According to r2SCAN+rVV10 shifted to the HSE06 gap, PtSO4 (platinum(II) sulfate) in #23 has a photon energy at which the direct absorption coefficient reaches 1 μm⁻¹ of 3.83 eV, a computed absorption edge offset above Eg of 0.24 eV, a photon energy at which the direct absorption coefficient reaches 10 μm⁻¹ of 4.28 eV, a direct optical absorption coefficient α at λ = 589 nm of 0.00 per μm and an ideal PCE at 0.5 μm absorber thickness (direct transitions only) of 0.2 %.
At the r2SCAN+rVV10 shifted to the HSE06 gap level, C6H5IO in #14 shows a photon energy at which the direct absorption coefficient reaches 1 μm⁻¹ of 3.87 eV, a computed absorption edge offset above Eg of 0.65 eV, a photon energy at which the direct absorption coefficient reaches 10 μm⁻¹ of 4.15 eV, a direct optical absorption coefficient α at λ = 589 nm of 0.00 per μm and an ideal PCE at 0.5 μm absorber thickness (direct transitions only) of 0.2 %.
According to r2SCAN shifted to the HSE06 gap, Rb2ZrF6 (rubidium hexafluorozirconate) in #63 has a photon energy at which the direct absorption coefficient reaches 1 μm⁻¹ of 8.27 eV, a computed absorption edge offset above Eg of 0.11 eV, a photon energy at which the direct absorption coefficient reaches 10 μm⁻¹ of 8.96 eV, a direct optical absorption coefficient α at λ = 589 nm of 0.00 per μm and an ideal PCE at 0.5 μm absorber thickness (direct transitions only) of 0.0 %.
According to r2SCAN+U shifted to the HSE06 gap, TlU(AsO4)2 in #164 has a photon energy at which the direct absorption coefficient reaches 1 μm⁻¹ of 3.91 eV, a computed absorption edge offset above Eg of 0.28 eV, a photon energy at which the direct absorption coefficient reaches 10 μm⁻¹ of 4.36 eV, a direct optical absorption coefficient α at λ = 589 nm of 0.00 per μm and an ideal PCE at 0.5 μm absorber thickness (direct transitions only) of 0.1 %.
At the r2SCAN+U shifted to the HSE06 gap level, TlCuFeF6 in C2 shows a photon energy at which the direct absorption coefficient reaches 1 μm⁻¹ of 3.93 eV, a computed absorption edge offset above Eg of 0.11 eV, a photon energy at which the direct absorption coefficient reaches 10 μm⁻¹ of 5.71 eV, a direct optical absorption coefficient α at λ = 589 nm of 0.00 per μm and an ideal PCE at 0.5 μm absorber thickness (direct transitions only) of 0.1 %.
At the r2SCAN+U+rVV10 shifted to the HSE06 gap level, MoOSeCl7 in #2 shows a photon energy at which the direct absorption coefficient reaches 1 μm⁻¹ of 2.75 eV, a computed absorption edge offset above Eg of 0.09 eV, a photon energy at which the direct absorption coefficient reaches 10 μm⁻¹ of 3.39 eV, a direct optical absorption coefficient α at λ = 589 nm of 0.00 per μm and an ideal PCE at 0.5 μm absorber thickness (direct transitions only) of 7.5 %.
At the r2SCAN shifted to the HSE06 gap level, Cs2GeP4O13 in #2 shows a photon energy at which the direct absorption coefficient reaches 1 μm⁻¹ of 6.84 eV, a computed absorption edge offset above Eg of 0.31 eV, a photon energy at which the direct absorption coefficient reaches 10 μm⁻¹ of 7.55 eV, a direct optical absorption coefficient α at λ = 589 nm of 0.00 per μm and an ideal PCE at 0.5 μm absorber thickness (direct transitions only) of 0.0 %.
At the r2SCAN shifted to the HSE06 gap level, CaSiO3 (calcium metasilicate) in #15 shows a photon energy at which the direct absorption coefficient reaches 1 μm⁻¹ of 6.96 eV, a computed absorption edge offset above Eg of 0.37 eV, a photon energy at which the direct absorption coefficient reaches 10 μm⁻¹ of 8.17 eV, a direct optical absorption coefficient α at λ = 589 nm of 0.00 per μm and an ideal PCE at 0.5 μm absorber thickness (direct transitions only) of 0.0 %.
At the r2SCAN+rVV10 shifted to the HSE06 gap level, Tl2ZrCl5F in #107 shows a photon energy at which the direct absorption coefficient reaches 1 μm⁻¹ of 4.82 eV, a computed absorption edge offset above Eg of 0.50 eV, a photon energy at which the direct absorption coefficient reaches 10 μm⁻¹ of 5.08 eV, a direct optical absorption coefficient α at λ = 589 nm of 0.00 per μm and an ideal PCE at 0.5 μm absorber thickness (direct transitions only) of 0.0 %.
According to r2SCAN+rVV10 shifted to the HSE06 gap, Rb3TbEr2S6 in #12 (remark: 4f levels left out) has a photon energy at which the direct absorption coefficient reaches 1 μm⁻¹ of 3.91 eV, a computed absorption edge offset above Eg of 0.70 eV, a photon energy at which the direct absorption coefficient reaches 10 μm⁻¹ of 3.97 eV, a direct optical absorption coefficient α at λ = 589 nm of 0.00 per μm and an ideal PCE at 0.5 μm absorber thickness (direct transitions only) of 0.1 %.
At the r2SCAN+rVV10 shifted to the HSE06 gap level, LiAsO2 in P21/c shows a photon energy at which the direct absorption coefficient reaches 1 μm⁻¹ of 5.18 eV, a computed absorption edge offset above Eg of 0.19 eV, a photon energy at which the direct absorption coefficient reaches 10 μm⁻¹ of 5.35 eV, a direct optical absorption coefficient α at λ = 589 nm of 0.00 per μm and an ideal PCE at 0.5 μm absorber thickness (direct transitions only) of 0.0 %.
At the r2SCAN+rVV10 shifted to the HSE06 gap level, C16H14INO in #4 shows a photon energy at which the direct absorption coefficient reaches 1 μm⁻¹ of 4.17 eV, a computed absorption edge offset above Eg of 0.02 eV, a photon energy at which the direct absorption coefficient reaches 10 μm⁻¹ of 4.21 eV, a direct optical absorption coefficient α at λ = 589 nm of 0.00 per μm and an ideal PCE at 0.5 μm absorber thickness (direct transitions only) of 0.0 %.
At the r2SCAN+rVV10 shifted to the HSE06 gap level, C6H14Cl2Na2O9S2 in #15 shows a photon energy at which the direct absorption coefficient reaches 1 μm⁻¹ of 6.93 eV, a computed absorption edge offset above Eg of 0.27 eV, a photon energy at which the direct absorption coefficient reaches 10 μm⁻¹ of 7.91 eV, a direct optical absorption coefficient α at λ = 589 nm of 0.00 per μm and an ideal PCE at 0.5 μm absorber thickness (direct transitions only) of 0.0 %.
According to r2SCAN+rVV10 shifted to the HSE06 gap, K3PmHo2Se6 in #12 (remark: 4f levels left out) has a photon energy at which the direct absorption coefficient reaches 1 μm⁻¹ of 3.45 eV, a computed absorption edge offset above Eg of 0.76 eV, a photon energy at which the direct absorption coefficient reaches 10 μm⁻¹ of 3.57 eV, a direct optical absorption coefficient α at λ = 589 nm of 0.00 per μm and an ideal PCE at 0.5 μm absorber thickness (direct transitions only) of 1.2 %.
At the r2SCAN shifted to the HSE06 gap level, Li2CuPdF6 in #1 shows a photon energy at which the direct absorption coefficient reaches 1 μm⁻¹ of 3.98 eV, a computed absorption edge offset above Eg of 0.05 eV, a photon energy at which the direct absorption coefficient reaches 10 μm⁻¹ of 4.32 eV, a direct optical absorption coefficient α at λ = 589 nm of 0.00 per μm and an ideal PCE at 0.5 μm absorber thickness (direct transitions only) of 0.0 %.
At the r2SCAN+U shifted to the HSE06 gap level, MnHf(AsO4)2 in #119 shows a photon energy at which the direct absorption coefficient reaches 1 μm⁻¹ of 5.09 eV, a computed absorption edge offset above Eg of 0.97 eV, a photon energy at which the direct absorption coefficient reaches 10 μm⁻¹ of 6.03 eV, a direct optical absorption coefficient α at λ = 589 nm of 0.00 per μm and an ideal PCE at 0.5 μm absorber thickness (direct transitions only) of 0.0 %.
According to r2SCAN+rVV10 shifted to the HSE06 gap, C16H11ClOSe in #2 has a photon energy at which the direct absorption coefficient reaches 1 μm⁻¹ of 3.75 eV, a computed absorption edge offset above Eg of 0.08 eV, a photon energy at which the direct absorption coefficient reaches 10 μm⁻¹ of 3.75 eV, a direct optical absorption coefficient α at λ = 589 nm of 0.00 per μm and an ideal PCE at 0.5 μm absorber thickness (direct transitions only) of 0.4 %.
At the r2SCAN shifted to the HSE06 gap level, KIn3Cr2O8(OH)6 in #166 shows a photon energy at which the direct absorption coefficient reaches 1 μm⁻¹ of 4.09 eV, a computed absorption edge offset above Eg of 0.02 eV, a photon energy at which the direct absorption coefficient reaches 10 μm⁻¹ of 4.37 eV, a direct optical absorption coefficient α at λ = 589 nm of 0.00 per μm and an ideal PCE at 0.5 μm absorber thickness (direct transitions only) of 0.0 %.
According to r2SCAN+U shifted to the HSE06 gap, Ca2Fe2O5 in Ima2 has a photon energy at which the direct absorption coefficient reaches 1 μm⁻¹ of 3.60 eV, a computed absorption edge offset above Eg of 0.38 eV, a photon energy at which the direct absorption coefficient reaches 10 μm⁻¹ of 4.41 eV, a direct optical absorption coefficient α at λ = 589 nm of 0.00 per μm and an ideal PCE at 0.5 μm absorber thickness (direct transitions only) of 1.1 %.
At the r2SCAN+rVV10 shifted to the HSE06 gap level, ZnInCl3 in #1 shows a photon energy at which the direct absorption coefficient reaches 1 μm⁻¹ of 3.99 eV, a computed absorption edge offset above Eg of 0.05 eV, a photon energy at which the direct absorption coefficient reaches 10 μm⁻¹ of 4.31 eV, a direct optical absorption coefficient α at λ = 589 nm of 0.00 per μm and an ideal PCE at 0.5 μm absorber thickness (direct transitions only) of 0.0 %.
According to r2SCAN+rVV10 shifted to the HSE06 gap, KNa2BS3 in #59 has a photon energy at which the direct absorption coefficient reaches 1 μm⁻¹ of 4.36 eV, a computed absorption edge offset above Eg of 0.83 eV, a photon energy at which the direct absorption coefficient reaches 10 μm⁻¹ of 4.61 eV, a direct optical absorption coefficient α at λ = 589 nm of 0.00 per μm and an ideal PCE at 0.5 μm absorber thickness (direct transitions only) of 0.0 %.
According to r2SCAN shifted to the HSE06 gap, RbTiSbO4 in #11 has a photon energy at which the direct absorption coefficient reaches 1 μm⁻¹ of 4.38 eV, a computed absorption edge offset above Eg of 0.22 eV, a photon energy at which the direct absorption coefficient reaches 10 μm⁻¹ of 4.39 eV, a direct optical absorption coefficient α at λ = 589 nm of 0.00 per μm and an ideal PCE at 0.5 μm absorber thickness (direct transitions only) of 0.0 %.
According to r2SCAN+rVV10 shifted to the HSE06 gap, RbTlAg2Cl4 in #23 has a photon energy at which the direct absorption coefficient reaches 1 μm⁻¹ of 3.64 eV, a computed absorption edge offset above Eg of 0.68 eV, a photon energy at which the direct absorption coefficient reaches 10 μm⁻¹ of 4.49 eV, a direct optical absorption coefficient α at λ = 589 nm of 0.00 per μm and an ideal PCE at 0.5 μm absorber thickness (direct transitions only) of 0.6 %.
According to r2SCAN shifted to the HSE06 gap, BaUTiO6 in #14 has a photon energy at which the direct absorption coefficient reaches 1 μm⁻¹ of 4.04 eV, a computed absorption edge offset above Eg of 0.16 eV, a photon energy at which the direct absorption coefficient reaches 10 μm⁻¹ of 4.29 eV, a direct optical absorption coefficient α at λ = 589 nm of 0.00 per μm and an ideal PCE at 0.5 μm absorber thickness (direct transitions only) of 0.0 %.
At the r2SCAN shifted to the HSE06 gap + SOC level, Na2LiI2Br in #36 shows a photon energy at which the direct absorption coefficient reaches 1 μm⁻¹ of 4.80 eV, a computed absorption edge offset above Eg of 0.07 eV, a photon energy at which the direct absorption coefficient reaches 10 μm⁻¹ of 5.90 eV, a direct optical absorption coefficient α at λ = 589 nm of 0.00 per μm and an ideal PCE at 0.5 μm absorber thickness (direct transitions only) of 0.0 %.
At the r2SCAN+U+rVV10 shifted to the HSE06 gap level, Cs2MnI4 in P21/m shows a photon energy at which the direct absorption coefficient reaches 1 μm⁻¹ of 4.49 eV, a computed absorption edge offset above Eg of 0.08 eV, a photon energy at which the direct absorption coefficient reaches 10 μm⁻¹ of 4.97 eV, a direct optical absorption coefficient α at λ = 589 nm of 0.00 per μm and an ideal PCE at 0.5 μm absorber thickness (direct transitions only) of 0.0 %.
At the r2SCAN shifted to the HSE06 gap level, Rb2La2PuO6 in C2/m shows a photon energy at which the direct absorption coefficient reaches 1 μm⁻¹ of 4.92 eV, a computed absorption edge offset above Eg of 1.66 eV, a photon energy at which the direct absorption coefficient reaches 10 μm⁻¹ of 5.51 eV, a direct optical absorption coefficient α at λ = 589 nm of 0.00 per μm and an ideal PCE at 0.5 μm absorber thickness (direct transitions only) of 0.7 %.
At the r2SCAN shifted to the HSE06 gap level, Hg2MoO3(SeO3) in Pbcm shows a photon energy at which the direct absorption coefficient reaches 1 μm⁻¹ of 3.16 eV, a computed absorption edge offset above Eg of 0.09 eV, a photon energy at which the direct absorption coefficient reaches 10 μm⁻¹ of 3.22 eV, a direct optical absorption coefficient α at λ = 589 nm of 0.00 per μm and an ideal PCE at 0.5 μm absorber thickness (direct transitions only) of 3.0 %.
According to r2SCAN+rVV10 shifted to the HSE06 gap, C5H4CuO4 in #92 has a photon energy at which the direct absorption coefficient reaches 1 μm⁻¹ of 4.12 eV, a computed absorption edge offset above Eg of 0.00 eV, a photon energy at which the direct absorption coefficient reaches 10 μm⁻¹ of 4.33 eV, a direct optical absorption coefficient α at λ = 589 nm of 0.00 per μm and an ideal PCE at 0.5 μm absorber thickness (direct transitions only) of 0.0 %.
According to r2SCAN+rVV10 shifted to the HSE06 gap, K2HfI2Br4 in #139 has a photon energy at which the direct absorption coefficient reaches 1 μm⁻¹ of 3.76 eV, a computed absorption edge offset above Eg of 0.10 eV, a photon energy at which the direct absorption coefficient reaches 10 μm⁻¹ of 3.99 eV, a direct optical absorption coefficient α at λ = 589 nm of 0.00 per μm and an ideal PCE at 0.5 μm absorber thickness (direct transitions only) of 0.4 %.
At the r2SCAN+U shifted to the HSE06 gap level, CoSn(SO4)2 in P-1 shows a photon energy at which the direct absorption coefficient reaches 1 μm⁻¹ of 5.04 eV, a computed absorption edge offset above Eg of 0.31 eV, a photon energy at which the direct absorption coefficient reaches 10 μm⁻¹ of 5.66 eV, a direct optical absorption coefficient α at λ = 589 nm of 0.00 per μm and an ideal PCE at 0.5 μm absorber thickness (direct transitions only) of 0.0 %.
According to r2SCAN+U shifted to the HSE06 gap, KTlUBr6 in #163 has a photon energy at which the direct absorption coefficient reaches 1 μm⁻¹ of 3.69 eV, a computed absorption edge offset above Eg of 0.74 eV, a photon energy at which the direct absorption coefficient reaches 10 μm⁻¹ of 4.55 eV, a direct optical absorption coefficient α at λ = 589 nm of 0.00 per μm and an ideal PCE at 0.5 μm absorber thickness (direct transitions only) of 1.4 %.